DFT results

crystal & space group & system & experimental value & theory & calculated band gap [eV] \\
\hline
MgHf2Pt4Zn & R-3m & +2.4% uniaxial strain along [0001] & - & rev-vdW-DF2 & 0.00 \\
Hg3Zn3S4Se2 & P3m1 & - & - & SOGGA11 & 0.72 \\
Cd$_{3}$ZnS$_{2}$Te$_{2}$ & No. 160 & +1% (0001) biaxial strain & - & HSE06 & 1.00 \\
CsUF$_{6}$ & No. 148 & - & - & PBEsol+SOC & 0.71 \\
HfMnAu$_{6}$ & No. 12 & +3.6% strain along the [010] axis, no transverse cell relaxation & - & HSE06 & 0.00 \\
Na3Ba3Sb2Bi & P-62m & - & - & HSE06 & 1.26 \\
VPtSSe3 & P3m1 & on the lattice of TaPtSSe3 & - & r²SCAN+SOC & 0.00 \\
Pb2NbTaO6 & P4/mmm & - & - & r²SCAN-L & 0.00 \\
OsRhPtNi & No. 47 & - & - & AM05 & 0.00 \\
RuGa2 & Fddd & - & optical gap = 0.85 eV (300 K, direct) & HSE06 & 0.58 \\
C$_{3}$Te$_{2}$ & No. 64 & under an applied pressure of 8 GPa & - & HSE06+D3(BJ) & 0.00 \\
Hf$_{4}$ZnGaN$_{2}$ & No. 187 & - & - & PBEsol & 0.00 \\
Au$_{2}$CdSiSe$_{4}$ & No. 121 & - & - & rSCAN & 0.00 \\
Ba$_{2}$ZnHgO$_{4}$ & No. 10 & - & - & HSE06 & 3.82 \\
HgZn$_{2}$Cd$_{2}$STe$_{4}$ & No. 1 & P1 ordering, 56% unlike pairs & - & LC-ωPBE & 5.94 \\
ZrTiTa$_{2}$N$_{4}$ & No. 25 & +1% (001) biaxial strain & - & r2SCAN & 0.00 \\
Cr$_{4}$Mo$_{3}$ & No. 12 & +2.25% (001) biaxial strain & - & M06-SX & 0.00 \\
LaSnO & No. 129 & - & - & HSE06 & 0.00 \\
V$_{2}$CSb & No. 194 & with the lattice vectors of Ti$_{2}$CSb & - & rev-vdW-DF2 & 0.00 \\
Ba$_{4}$Mg$_{3}$Li & No. 123 & - & - & PBEsol & 0.00 \\
ordered Zr$_{0.5}$Ti$_{0.5}$Se$_{2}$ & No. 10 & -3% (001) biaxial strain, out-of-plane dimension fixed & - & PBEsol+DMFT & 0.00 \\
MnAl & P4/mmm & +3% uniaxial strain along [110], other dimensions held & - & BLYP & 0.00 \\
FeCoPt$_{2}$Ni$_{2}$ & No. 187 & under an applied pressure of 6 GPa & - & r2SCAN & 0.00 \\
half-Heusler ZrPtPb & - & - & - & HSE06 & 1.13 \\
EuCoGe$_{3}$ & No. 107 & - & - & PBEsol & 0.00 \\
B2 CoFe & Pm-3m & +3% biaxial strain in the (110) plane & unstrained CoFe (phase not stated): band gap = 0 eV (metallic, no gap) & HSE06 & 0.00 \\
Zr$_{4}$Rh$_{4}$SbAs$_{3}$ & No. 215 & -2.25% strain along the [001] axis, no transverse cell relaxation & - & OFR2 & 1.26 \\
B$_{4}$P$_{3}$As & No. 121 & - & - & HSE06 & 1.90 \\
WMn2Ge & P4/mmm & +2.25% biaxial strain in the (001) plane & - & SCAN & 0.00 \\
ordered NiBr$_{0.5}$Cl$_{1.5}$ & No. 2 & P$\bar{1}$ ordering, 50% unlike pairs & - & B3LYP & 2.55 \\
Al4Ge4Te3S & Pm & on the lattice of Ga4Ge4Te3S & - & r²SCAN+rVV10 & 0.95 \\
ScPbIO6 & P312 & - & - & TASK & 3.03 \\